DFT results

vdW-DF3-opt2 run on Cu₂SnBr₆ [R3̄, No. 148] finished: magnetic moment = 0.00 μ_B/atom
r2SCAN meta-GGA run on Yb₂ScSi₂ [P4/mbm, No. 127] (remark: the magnetic order is undecided) finished: magnetic moment = 0.00 μ_B/atom
r²SCAN+U run on SrLaScO4 [Cmc21] finished: magnetic moment = 0.00 μ_B/atom
r2SCAN meta-GGA run on NaCuF₄ [P2₁/c, No. 14] finished: magnetic moment = 0.00 μ_B/atom
r2SCAN meta-GGA run on Pd₃Bi [Cmcm, No. 63] finished: magnetic moment = 0.00 μ_B/atom
DFT (PBE) run on BaSr₂Bi₂ [P3̄m1, No. 164] finished: magnetic moment = 0.00 μ_B/atom
r2SCAN meta-GGA run on Sb2O3 [P21/c] finished: magnetic moment = 0.00 μ_B/atom
DFT (PBE) run on Lu₂Au₂Sn [P4₂/mnm, No. 136] finished: magnetic moment = 0.00 μ_B/atom
r2SCAN meta-GGA run on Pd₃H₂ [P3̄m1, No. 164] finished: magnetic moment = 0.00 μ_B/atom
r²SCAN+rVV10 run on Cr₂OSe₂ [I4/mmm, No. 139] finished: magnetic moment = 0.00 μ_B/atom
r2SCAN meta-GGA run on Zr₆Pb₂Se [P6̄2m, No. 189] finished: magnetic moment = 0.00 μ_B/atom
r2SCAN meta-GGA run on Tc₂CoBe₃ [P6₃/mmc, No. 194] finished: magnetic moment = 0.00 μ_B/atom
r2SCAN meta-GGA run on KNb(BO3)2 [R-3] finished: magnetic moment = 0.00 μ_B/atom
r2SCAN meta-GGA run on Zr2Si [I4/mmm] finished: magnetic moment = 0.00 μ_B/atom
DFT (PBE) run on ZrRuSi [P6̄2m, No. 189] finished: magnetic moment = 0.00 μ_B/atom
r2SCAN meta-GGA run on Cu₃MoO₆ [P1̄, No. 2] finished: magnetic moment = 0.00 μ_B/atom
r²SCAN+U run on Ni₆Pa₂O₁₁ [I4/mmm, No. 139] finished: magnetic moment = 0.00 μ_B/atom
r2SCAN meta-GGA run on MgTi₂O₂(PO₄)₂ [P2₁/c, No. 14] finished: magnetic moment = 0.00 μ_B/atom
r²SCAN+rVV10 run on spinel MgAl₂Se₄ finished: magnetic moment = 0.00 μ_B/atom
r²SCAN+rVV10 run on Cs₄RbAgBi₂ [R3̄m, No. 166] finished: magnetic moment = 0.00 μ_B/atom
r2SCAN meta-GGA run on Na₅Mn₂₄O₄₈ [P4/m, No. 83] finished: magnetic moment = 0.00 μ_B/atom
r2SCAN meta-GGA run on KCaPt₄Si₂ [P4/mmm, No. 123] finished: magnetic moment = 0.00 μ_B/atom
HSEsol run on Li₅Te₂Br [P3m1, No. 156] finished: magnetic moment = 0.00 μ_B/atom
r2SCAN meta-GGA run on NaTm(SO₄)₂ [P2₁/m, No. 11] (remark: 4f moments left out) finished: magnetic moment = 0.00 μ_B/atom
DFT (PBE) run on GdMg₃ [Fm3̄m, No. 225] finished: magnetic moment = 0.00 μ_B/atom
r2SCAN meta-GGA run on Co₂Mn₃O₈ [R3m, No. 160] finished: magnetic moment = 0.38 μ_B/atom
r2SCAN meta-GGA run on CsAlO₂ [P2/m, No. 10] finished: magnetic moment = 0.00 μ_B/atom
r²SCAN+rVV10 run on Cs₃Fe₂Te₄F [Imm2, No. 44] finished: magnetic moment = 0.00 μ_B/atom
rev-vdW-DF2 run on Tl3Zr2Br9 [P63/m] finished: magnetic moment = 0.00 μ_B/atom
r²SCAN+rVV10 run on YbI₂ [Pnma, No. 62] finished: magnetic moment = 0.00 μ_B/atom
r2SCAN meta-GGA run on CeNiAs [P6₃/mmc, No. 194] finished: magnetic moment = 0.34 μ_B/atom
r2SCAN meta-GGA run on Ca₂Rh₃Ga [R3̄m, No. 166] finished: magnetic moment = 0.00 μ_B/atom